Crystal & Case & Functional & Remark & Relaxation volume ΔV_rel of the +2 charge state, Fermi energy at the valence band edge [Å^3] & Ω_rel for q = +2 with E_F at the conduction-band minimum [Å^3] & Biaxial strain coefficient of the formation energy ((001) plane, tensile strain positive) in charge state +2, Fermi energy at the valence-band maximum [meV/%] & ∂E_form/∂ε for [100] uniaxial loading with free lateral relaxation, tensile strain positive, charge +2, Fermi energy at the VBM [meV/%] \\
\hline
baddeleyite-type HfO2 & Cu–Sc complex (Cu_i–Sc_Hf), in its lowest form at each charge & DD-r2SCAN & not checked against measurements & 5.5 & 8.0 & -113 & -45 \\